Calculated properties

formula & system & functional & remark & base-10 logarithm of the unimolecular rate constant from the adsorbed state in s⁻¹ at 250 °C \\
\hline
amorphous SiO2 with 4.1 OH per 100 Å² of surface & reaction O-H* + RuO4 → O-RuO3(OH)* at a full inhibitor layer of butanoic acid (bound by nPrCOOH + OH* → C4H7O2* + H2O; 3.4 per nm²), less one molecule per cell,, in-plane cell area 1.45 nm², pressure of the gas 10 Pa & transition-state theory on rev-vdW-DF2//r2SCAN+rVV10 & not checked against measurements; one patch of a glass that a learned potential made; the slab has a lower form; with estimated vibrations & 1.5 \\